Computed values

near-interface Ti_Si in SiO₂/4H-SiC (polar faces), C-coordinated site (CN = 4) in 4H-SiC, d = 1.3 Å from interface 2, (0001̄) C face in contact with SiO₂
functional: HSE
remark: one site in one model
(+1/0) charge transition level above the VBM of 4H-SiC: 0.16 eV
E_C − ε(+1/0) of 4H-SiC: 2.97 eV
(+1/0) charge transition level above the a-SiO₂ VBM: 2.53 eV
conduction band minimum of amorphous SiO₂ minus the (+1/0) charge transition level: 4.94 eV